| Compound | Functional | Remark | Result | experimental value |
|---|---|---|---|---|
| iron(110)/Pb-terminated tetragonal perovskite-structured lead titanate (100) | r2SCAN+rVV10 | - | interlayer distance at the interface 2.25 Å | - |
| orthorhombic hafnium monosilicide (001)/cubic carbon(111), lattice match 4 | r2SCAN+rVV10 with HSE06 band edges | this method failed a lab check: a barrier's change between two metals on one substrate | n-type Schottky barrier height 4.13 eV; p-type Schottky barrier height 1.17 eV | - |
| copper/indium phosphide (110) | r2SCAN with HSE06 band edges | this method failed a lab check: a barrier's change between two contacts on one III–V crystal; this method failed a lab check: a barrier's change between two nitrides or other such compounds on Si or Ge | n-type Schottky barrier height 0.262 eV; p-type Schottky barrier height 1.07 eV | Cu on InP: Schottky barrier for electrons = 0.42 eV (300 K, n-type, highest reported value), Schottky barrier for holes = 0.85 eV ((110) face, 300 K, p-type, chemically etched surface, I-V) |
| P42/mnm RuO2(100) on C2/m BaBiO3(111) | r2SCAN+rVV10 | this method failed a lab check: work of separation | W$_{sep}$ 1.53 J m-2 | - |
| hexagonal tantalum disulfide (0001)/cubic barium oxide (100) interface | r2SCAN+rVV10 | this method failed a lab check: work of separation | W$_{sep}$ 0.719 J m-2 | - |
| tetragonal ruthenium dioxide (100)/cubic aluminum antimonide (110) | r2SCAN+rVV10 with HSE06 band edges | this method failed a lab check: a barrier's change between two metals on one substrate | n-type Schottky barrier height 0.972 eV; p-type Schottky barrier height 0.582 eV | - |
| cubic strontium fluoride (110)/tetragonal tin dioxide (110) heterointerface, lattice match 2 | r2SCAN+rVV10 with HSE06 band edges | - | valence band offset (SrF$_{2}$ relative to SnO$_{2}$) -1.95 eV; conduction band offset (SrF$_{2}$ relative to SnO$_{2}$) 4.27 eV | - |
| cubic carbon(100)/trigonal SrMg$_{2}$N$_{2}$(10$\bar{1}$1) interface | r2SCAN+rVV10 | - | W$_{sep}$ 0.824 J m-2; d$_{min}$ (film–substrate) 2.35 Å; potential step due to the interface dipole 1.79 eV | - |